Computed values

Formula & Case & Method & Remark & Core-level Al 2p3/2 binding energy (from the vacuum level of the adsorbate-free surface, calibrated to one measured line) [eV] \\
\hline
hydroxylated alpha-phase Al$_2$O$_3$ (0001) with 15.3 × 10¹⁴ bridging OH groups per cm² & surface Al atom (bonded to 5 O; 1.4 Å below the adsorbate-free surface's top heavy atom) beside intact adsorbed BCl3, adsorbed at a surface density of 0.73 × 10¹⁴ per cm² & HSE06 ΔSCF on r2SCAN+rVV10 geometries & its lab check passed, but had no case like this; its calibration, in a metal, may not carry over; a bond of the surface opens & 77.92 \\